DFT results

When a freestanding sheet of Pb2GeBr6 (space group P-31m) (1 layer) is calculated with LDA (remark: doubtful: it includes the strain energy of another functional's geometry), the ΔHf is -1.00 eV/atom.
We ran vdW-DF3-opt1 on K4Si2AsP3 (space group Cm) and found that its ΔHf is -0.52 eV/atom.
We ran HSE06 on La2Si2O7 (lanthanum disilicate) (space group C2/m) and found that its ΔHf is -3.31 eV/atom.
We ran MACE-MPA-0 (machine-learned potential) on La3ZnIn2 (space group P-3m1) and found that its ΔHf is -0.45 eV/atom.
We ran r2SCAN on TiV3C2P2 (space group P3m1) and found that its ΔHf is -0.91 eV/atom.
When HfZr3V4C6N2 (space group Pm) is calculated with HSE06, the ΔHf is -0.93 eV/atom.
When Sr2Cu (space group C2/m) is calculated with SevenNet-l3i5 (machine-learned potential), the ΔHf is -0.08 eV/atom.
We ran optB88-vdW on In7As4Sb3 (space group R3) (remark: doubtful: it includes the strain energy of another functional's geometry) and found that its ΔHf is -0.16 eV/atom.
We ran HSE06 on Rb2LiRhH6 (space group P-3m1) and found that its ΔHf is -0.48 eV/atom.
When HfGeO4 (space group P4/nbm) is calculated with r2SCAN, the ΔHf is -2.86 eV/atom.
We ran r2SCAN on Sr2Cu6As5 (space group I4/mmm) and found that its ΔHf is -0.46 eV/atom.
When Sn3Cl8 (space group P21/c) is calculated with r2SCAN+rVV10, the ΔHf is -1.18 eV/atom.